DFT results

KFe2Ni4Se2 (P4/mmm) by DFT (PBE) => computed band gap 0.00 eV
Na11Pd2Au7 (C2/m) by DFT (r2SCAN) => computed band gap 0.00 eV
K2BaO2 (P-3m1) by GW (G₀W₀@r2SCAN) => computed band gap 4.09 eV
Ni6Fe3Si3O16 (C2) by hybrid DFT (HSE06) => computed band gap 1.70 eV
La5S8I15 (P1) by DFT (r2SCAN) => computed band gap 2.09 eV
Cs2Hg3I8 (Cm) by hybrid DFT (HSE06) => computed band gap 2.61 eV
CsZnGaAs2 (I-4m2) by r2SCAN+rVV10 => computed band gap 0.00 eV
NaMg2OsH5 (Cmc2_1) by DFT (r2SCAN) => computed band gap 0.99 eV
LiY3As2Se2 (R-3m) by hybrid DFT (HSE06) => computed band gap 0.54 eV
Tl2Cu2SnSe4 (Fmm2) by r2SCAN+rVV10 => computed band gap 0.39 eV
α-Gd2S3 by DFT (PBE) => computed band gap 0.70 eV [experiment: Gd2S3 (phase not stated): band gap = 2.55 eV]
Ge2RuI6 (C2/m) by hybrid DFT (HSE06) => computed band gap 0.98 eV
Cs2PtAs2 (Pnma) by hybrid DFT (HSE06) => computed band gap 1.88 eV
β-SnSe by r2SCAN+rVV10 => computed band gap 0.29 eV [experiment: SnSe (Pnma): band gap = 0.9 eV (approximate)]
ZnF2 (P3221) by PBE0 => computed band gap 7.26 eV [experiment: ZnF2 (P42/mnm): band gap = 7.0 eV]
Ca2SbSeI5 (C2/m) by hybrid DFT (HSE06) => computed band gap 2.04 eV